Simulation summary

When an interstitial H atom paired with P at the Si position in low quartz (SiO$_{2}$) (net spin 0 μB at charge +2 and 1 μB at charge +1) is calculated with r²SCAN (remark: a lower electronic state was found; it has rearranged away from the named sites; one charge is never the lowest (negative U); the pair isn't bound at some charges; one vibration describes it poorly; from an extrapolated curve; such values missed their lab check), the Huang–Rhys factor in charge state +1, starting from the geometry of charge state +2 is 110.